Calculated properties

We ran r²SCAN on ZrO2:La (6.25 cat%) in the monoclinic P21/c phase with compensating V_O on 1.56% of sites (in-plane lattice fixed to the polar phase's (001) plane at -3% biaxial strain, most stable orientation of this phase, one Zr30La2O63 special quasirandom structure) (remark: not checked against measurements) and found that its shortest edge of the pseudocubic cell is 4.946 Å, its middle edge of the pseudocubic cell is 5.157 Å and its longest edge of the pseudocubic cell is 5.449 Å.
When the reaction hexyne → C6H9* + H* (by C-H scission; hexyne = 3-hexyne) on clean (001) surface of C54-type TiSi2 (lateral cell area 1.57 nm², under 10 Pa of gas) is calculated with transition-state theory on rev-vdW-DF2//r2SCAN+rVV10 (remark: this method missed its lab check on sticking probabilities; the adsorbed molecule has a nearly broken bond; the slab has a lower form), the Arrhenius activation energy of the reaction from the adsorbed state (250 °C) is 0.51 eV and the log10 of the rate constant of the reaction from the adsorbed state in s⁻¹ (250 °C) is 8.1.
When the reaction Ru(CH3)(Cp)* → Ru(CH3)* + (Cp)* on Ru(0001) is calculated with harmonic transition-state theory on RPBE//rev-vdW-DF2 (remark: DFT didn't follow the whole path), the log10 of the forward rate constant in s⁻¹ (200 °C) is 8.9, the log10 of the forward rate constant in s⁻¹ (300 °C) is 9.6, the log10 of the forward rate constant in s⁻¹ (400 °C) is 10.2 and the log10 of the backward rate constant in s⁻¹ (300 °C, per site at unit coverages) is 3.7.
We ran DD-RSH-CAM on a Ru substitutional on Ba in tetragonal perovskite BaTiO3 (remark: the perfect host is probably unstable at 0 K; less sure for a partly filled d or f shell; a charge may not be stable; an unsure finite-size correction; the carriers may be the host's own) and found that its transition level above valence band (+6/+5) is 0.29 eV and its transition level below conduction band (+6/+5) is 4.07 eV.
We ran transition-state theory on r2SCAN+rVV10 (no better than guessing on published processes) on the initial uptake of Mo(CO)6 after the inhibitor 1,2,4-triazole (100 Pa; a full layer wherever it stays) on adsorbate-free W(110) against non-crystalline Si3N4 with 4.3 NH2 and 4.3 NH per square nanometre (precursor supplied at 10 Pa) (remark: this method missed its lab check on sticking probabilities; first steps on ideal surfaces, not a film's selectivity; one patch of a glass that a learned potential made; the limits are for a further step that takes 1 s or no time; the slab has a lower form; this approach missed its lab check on selectivity; uptake on W(110) may be too high) and found that its lower limit of log10 of the uptake rate on W(110) over that on Si3N4 (250 °C) is 8.5, its lower limit of log10 of the uptake rate on W(110) over that on Si3N4 (350 °C) is 7.4, its upper limit of log10 of the uptake rate on W(110) over that on Si3N4 (250 °C) is 10.3 and its upper limit of log10 of the uptake rate on W(110) over that on Si3N4 (350 °C) is 9.3.
We ran ωB97M-V//r2SCAN+rVV10 on the etch step (*Si)2(*SiH)GeH + H2O2(g) → (*Si)2GeH(OH) + *SiH(OH) (H2O2 breaking the Ge-Si dimer bond; Ge in place of the reacting Si atom) on Si(100)-(2×1), with one H on each dimer atom (1.18 nm² cell) (remark: not checked against measurements) and found that its adsorption energy before reaction (negative if bound) is -0.24 eV and its reaction energy (from the separated reactants to the product) is -4.60 eV.
When the gas-phase reaction MoH(NMe2)3 → Mo(NMe2)2 + HNMe2 is calculated with PBE0-D3(BJ) (remark: not checked against measurements; the saddle lies below the separated products; a ground state's spin is unsure; the products need a change of spin), the activation enthalpy at 298 K (one step) is 165.2 kJ/mol and the activation entropy at 298 K and 1 bar (one step) is -5 J/(mol K).
We ran DFT-LDA on an antiparallel bilayer of GaSe in AbbA CbbC stacking (sites lettered from the bottom, anions in capitals) (remark: not checked against measurements) and found that its valence band maximum relative to the vacuum above is -5.588 eV and its conduction band minimum relative to the vacuum above is -4.038 eV.
When the GeH3⁺ + HfCl3 + 2e⁻ fragmentation channel of gas-phase Hf(GeH3)Cl3 under electron impact is calculated with B2GP-PLYP-D3(BJ)//ωB97X-D3(BJ) (remark: not checked against measurements), the thermochemical threshold energy at 0 K is 10.67 eV.
When the abstraction ScCl3(g) + SiH3(g) → ScCl2(g) + SiH3Cl(g) is calculated with PBE0-D3(BJ)//ωB97X-D3(BJ) (remark: the same calculation in ωB97M-V missed its lab check on transition metals' reaction enthalpies), the reaction enthalpy at 298 K is 51.1 kJ/mol.
We ran LAK on r2SCAN geometries on Sn-substituted Ge (Fd-3m, dopant site fraction 3.12%, dopant density 1.4×10²¹ cm⁻³) (periodically doped with neutral impurities, r2SCAN cell parameters from before doping, excluding SOC, CB edge read at the L point) (remark: not checked against measurements) and found that its number of free carriers per dopant in the host's bands is 0.00.
When a free-standing (100) slab, 1.1 nm thick, of Mo in Im-3m, No. 229 (7 ML thick) is calculated with RPBE on rescaled r2SCAN geometries (remark: functionals differ widely on its moments), the largest atomic magnetic moment is 0.00 μB.
We ran r2SCAN-D4//ωB97X-D3(BJ) on the gas-phase dissociative electron attachment e⁻ + CoCp(PH3) → CoCp⁻ + PH3 (remark: not checked against measurements; a structure keeps a stray imaginary mode) and found that its thermochemical threshold energy at 0 K is 0.90 eV.
We ran r2SCAN+rVV10 on AsMe3 adsorbed on α-cristobalite SiO2(101) with 4.9 single silanols per nm² (molecular adsorption, coverage 0.61 nm⁻²) and found that its deformation energy of the surface is 0.11 eV, its deformation energy of the adsorbate is 0.03 eV, its interaction energy of the deformed adsorbate and surface is -0.71 eV and its nonlocal dispersion term of the adsorption energy is -0.24 eV.
When SiHOC(CH3)(CHC(CH3)(O)) adsorbed on Ru/Si-terminated CsCl-type RuSi(110) is calculated with r2SCAN+rVV10//rev-vdW-DF2 (remark: the same calculation in rev-vdW-DF2 missed its lab check), the formation energy (against CH4(g), H2O(g), SiH4(g) and H2(g)) is 4.10 eV.
When the reaction GaCH3(g) + H* → GaH(CH3)* (insertion in a surface bond) at a surface N atom on H-passivated GaN(000-1) (3/4 ML H, 1.05 nm² supercell) is calculated with r2SCAN+rVV10, the zero-point correction to the activation barrier (from the adsorbed state) is -0.16 eV, the zero-point correction to the transition-state energy (relative to the separated reactants) is -0.10 eV, the zero-point correction to the adsorption energy before reaction is 0.06 eV and the zero-point correction to the reaction energy (from the separated reactants to the product) is -0.02 eV.
When perovskite SrTiO3 with 4 Ba for Sr in 8 formula units (one quasi-random cell, stress-free, space group Cc) is calculated with r2SCAN+rVV10 (remark: not checked against measurements), the largest displacement of O from its ideal site is 0.06 Å.
We ran r2SCAN-D4//ωB97X-D3(BJ) on the gas-phase dissociative ionization e⁻ + AlMe2Cl → AlMeCl⁺ + CH3 + 2 e⁻ (remark: not checked against measurements) and found that its thermochemical threshold energy at 0 K is 10.32 eV.
We ran GGA-PBEsol on CaZn2 in P63/mmc, No. 194 (cell and coordinates from the r²SCAN meta-GGA) and found that its ballistic conductance per area (across the (0001) plane) is 0.481 ×10¹⁵ S/m², its ballistic conductance per area (across the (10-10) plane) is 0.488 ×10¹⁵ S/m², its ballistic conductance per area (across the (11-20) plane) is 0.511 ×10¹⁵ S/m² and its ballistic conductance per area (across the (10-11) plane) is 0.521 ×10¹⁵ S/m².
We ran PBE0-D3(BJ) on r2SCAN+rVV10 geometries on the reaction Si-H + HF → Si-F + H2 of one molecule with one Si-H bond in hydrogenated amorphous silicon carbonitride (SiCN:H) with 21% H (modelled as Si46N32C26H28) (at one 1.47 Å bond picked for a low transition state, with the attacked Si bonded to 1 H, 2 N and 1 C, and the leaving H to 1 Si) (remark: not checked against measurements; the glass is a bond-switching model; this glass's gap and easiest reactions may be those of defects) and found that its energy of the molecule beside the bond before it reacts (relative to the free gas and the empty glass) is -0.09 eV.
We ran PW6B95-D3(BJ)//ωB97X-D3(BJ) on the gas-phase reaction C6H5NH2 + cyclo[NHSiH2NHSiH2] → C6H5NHSiH2NHSiH2NH2 (second reactant: a molecular model of a silazane ring of two Si; surface modeled: silicon nitride) (remark: not checked against measurements; a structure keeps a stray imaginary mode) and found that its activation enthalpy at 298 K (from separated reactants, singlet path) is 66.9 kJ/mol.
We ran GGA-PBEsol on Sc-doped, O-deficient tetragonal ZrO2 (P42/nmc) with Sc on 6.25% of cation sites and compensating vacancies on 1.56% of O sites (in-plane lattice fixed to the polar phase's (001) plane at 0% biaxial strain, most stable orientation of this phase, one Zr30Sc2O63 special quasirandom structure) (remark: the same calculation in r2SCAN+rVV10 missed its lab check) and found that its energy relative to the polar Pca21 film is 19.3 meV per formula unit.
When a Sn atom (bonded to 3 N and C) of gaseous tris(dimethylamido)(isopropyl)tin (Sn(iPr)(NMe2)3) (isolated-molecule calculation) is calculated with r2SCAN ΔSCF on r2SCAN+rVV10 geometries, the core-level Sn 3d5/2 binding-energy shift (relative to Sn bonded to 4 C in gaseous SnMe4) is -0.02 eV, the initial-state part of the Sn 3d5/2 shift (relative to Sn bonded to 4 C in gaseous SnMe4) is 0.26 eV and the final-state (screening) part of the Sn 3d5/2 shift (relative to Sn bonded to 4 C in gaseous SnMe4) is -0.28 eV.
When monoclinic (P21/c) ZrO2 with Ni on 3.12% of the cation sites and compensating vacancies on 1.56% of the O sites (stress-free, one quasi-random Zr31NiO63 cell) is calculated with r2SCAN+rVV10, the effective coordination number of Ni is 4.9, the mean bond length of Ni is 2.057 Å, the effective coordination number of Zr is 6.6, the mean bond length of Zr is 2.138 Å, the effective coordination number of O is 3.4 and the mean bond length of O is 2.138 Å.
We ran ωB97X-D3(BJ) on the ligand-exchange pathway from WO2Cl2 + Si2H6 to WH(O)2Cl + SiH3SiH2Cl in the gas phase and found that its W-Cl distance (reacting bond in the first reactant) is 2.25 Å, its W-Cl Mayer bond order (reacting bond in the first reactant) is 1.09, its Hirshfeld charge on the W in the first reactant is 0.78 e, its Si-H distance (reacting bond in the second reactant) is 1.49 Å, its Si-H Mayer bond order (reacting bond in the second reactant) is 0.95 and its Hirshfeld charge on the Si at the reaction site in the second reactant is 0.2 e.
When an added Cu atom in a-GeS2 (charge state q = +1, arithmetic mean over cells) is calculated with HSE06 on r2SCAN geometries (remark: not checked against measurements; a learned potential made the glass; the guest binds to a flaw of the glass in some cells), the barrier to migrate 10 Å from its lowest site is 0.73 eV.
When the reaction ScBr* → Sc* + Br* on Al/Sc-terminated Al3Sc(111) precovered with 12.1 N per nm² (1.16 nm² cell) is calculated with optB88-vdW//rev-vdW-DF2 (remark: the same calculation in rev-vdW-DF2 missed its lab check on clean surfaces' barriers; the surface itself rearranges; the layer rearranges into a higher form than its reference, and a lower one may exist; the layer has a lower arrangement that the search missed; the barrier may be too high, as the path starts above the reactants' lowest state; the saddle has no imaginary mode on a rigid slab; may include a further rebuilding of the surface), the activation barrier from the adsorbed reactant is 1.03 eV.
We ran PBEsol on rescaled r2SCAN geometries on a free-standing (100) slab, 2.33 nm thick, of TiN in Fm-3m, No. 225 ([011] transport, 11 ML slab, 300 K) (remark: not checked against measurements) and found that its ballistic conductance per width is 36.6 G₀/nm, its ballistic conductance per cross-sectional area is 1.22 ×10¹⁵ S/m², its ratio to the bulk's ballistic conductance per area is 0.966 and its ratio to the bulk's conductivity (at the same constant relaxation time) is 0.925.
We ran RPBE-D3//r2SCAN+rVV10 on XeF2 adsorbed at the fluorinated (0001) face of α-Al2O3, 15.3 bridging F per square nanometre (molecular adsorption, coverage 0.73 nm⁻²) (remark: not checked against measurements) and found that its adsorption energy (negative if bound) is -0.22 eV.
When anatase TiO2 with 3 Ti replaced by Si in a supercell of 8 formula units (stress-free P2 structure, one SQS configuration, indexed on the ideal anatase cell with a ≤ b, 0 K single-domain value at constant strain) is calculated with DFT-LDA (remark: the same calculation in r2SCAN+rVV10 missed its lab check), the mean static permittivity is 24.0, the static permittivity along a is 25.2, the static permittivity along b is 25.2 and the static permittivity along c is 21.6.
When the reaction AsH3(g) → AsH2* + H* (dissociative adsorption) at the two atoms of one dimer (bare Ge and bare Ge) on clean Ge(001)-(2×1) under −3.0% biaxial strain (surface cell area 2.41 nm²) is calculated with rev-vdW-DF2//r2SCAN+rVV10 (remark: r2SCAN+rVV10 missed its lab check on barriers), the activation barrier (from the adsorbed state) is 0.78 eV, the transition-state energy (relative to the separated reactants) is 0.16 eV and the reverse barrier is 1.51 eV.
We ran HISS on the B interstitial in monoclinic HfO2 in P21/c, No. 14 (total magnetic moment 1 μB for q = +2 and 0 μB for q = +1, metastable configuration at q = +2) (remark: one charge is never the lowest (negative U); the host also self-traps holes; such values missed their lab check) and found that its vertical emission energy if radiative (hole capture at charge +1) is 2.12 eV and its vertical photoionization energy (hole release from charge +2) is 5.16 eV.